gaseous Nb(O)Me2, name: dimethyloxoniobium by ωB97M-V//ωB97X-D3(BJ) (remark: not checked against measurements; a ground state's spin is unsure) → adiabatic electron affinity (AEA) 1.04 eV, anion VDE 1.48 eV
one Sn atom on free-standing graphene with a divacancy whose 4 rim atoms each carry one H by RPBE on r²SCAN+rVV10 geometries (remark: the same calculation in r2SCAN+rVV10 missed its lab check) → depth of the deepest binding site below the free-atom energy (positive if bound) 0.41 eV, E_TS (through-sheet penetration, free atom = 0) 2.16 eV, ΔE at the most stable site, relative to an adatom on the defect-free sheet -0.44 eV, energy difference between the penetration transition state and an adatom on the pristine sheet, positive if the transition state is higher 2.13 eV
gas-phase reaction Hf(NMe2)3(Me-amd) → Hf(NMe2)3 + Me-amd, Me-amd: N,N'-dimethylacetamidinato by ωB97M(2)//PBE0-D3(BJ) (remark: not checked against measurements) → bond dissociation energy at 298 K (as an enthalpy) 481.8 kJ/mol
α-cristobalite SiO2(101) with 4.9 Si-CH3 per nm², N atom (in N2O; bonded to N and O) of reacted N2O (turned into CH3N2O (with CH3 from the slab, on Si)), coverage 0.61 per nm² by r²SCAN on r²SCAN+rVV10 geometries (remark: other products may be lower) → ground-state QTAIM charge of N 0.12 e